DFT results

magnesium scandium nitride Mg<sub>2</sub>Sc<sub>6</sub>N (space group Fm-3m, #225), (111) surface, d<sub>slab</sub> = 5.2 Å by HSE06 -> work function 3.8 eV
HfNb<sub>2</sub>Sn intermetallic (space group P2<sub>1</sub>/m, #11), (010) surface, d<sub>slab</sub> = 3.6 Å by SCAN+rVV10 -> work function 3.7 eV